Calculated properties

cubic Si (space group Fd$\bar{3}$m, cubic), palladium interstitial at the extrinsic Frank partial, Burgers vector 1/3⟨111⟩, line along ⟨110⟩, fault plane (111), core structure: 5/7 ring, with every atom fourfold, one defect per 15.4 Å of line by dielectric-dependent r²SCAN hybrid on r²SCAN geometries (remark: the same calculation in r2SCAN missed its lab check) → defect–dislocation binding energy for q = 0, positive for attraction 1.07 eV